DFT results

## α-TiCl3, sheet, 2 layers thick
r2SCAN+rVV10 results
calculated band-gap energy: 0.50 eV

## Al2SeSCl2 [Pm, #6]
mTASK results
calculated band-gap energy: 5.65 eV

## VNi14Ge [P4/mmm, #123], neutral missing nickel atom (Va_Ni) (site 2 of 5), calculated in a cell of 32 atoms
r2SCAN+rVV10 results
remark: doubtful
density of electronic states g(E) within roughly 0.4 eV on either side of the Fermi level: 0.947 states/eV per atom
spin polarization near EF: -60.38 %
total spin moment per cell: 12.32 Bohr magnetons
max. atomic spin moment ms: 0.922 Bohr magnetons

## SnBiSe3 [P2_1/m, #11]
LDA results
density of electronic states g(E) within roughly 0.2 eV on either side of the Fermi level: 0.388 states/eV per atom

## LaAlGe2 [P-3m1]
HSEsol results
bulk modulus B: 77 GPa

## Ta3AlC2 [P6_3/mmc, #194], magnesium at the aluminum position (Mg_Al), sublattice concentration 1/8
r2SCAN results
unit cell dimension a: 3.091 Å
c-axis length: 19.27 Å
average distance from the dopant site to its 12 nearest neighbors: 2.999 Å
volumetric strain based on volume per atom: 0.640 %

## Al2GeTe [I-42d, #122]
BEEF-vdW results
elastic stiffness c33: 77.59 GPa
elastic stiffness c44: 36.26 GPa
Poisson's ratio (Voigt–Reuss–Hill average): 0.251
longitudinal wave speed cL in a polycrystal: 4.770 km s⁻¹
isotropic aggregate VS: 2.751 km s⁻¹
ΘD (elastic): 300.3 K

## pyrite-type RuO2
LDA results
density of electronic states g(E) within roughly 0.4 eV on either side of the Fermi level: 0.564 states/eV per atom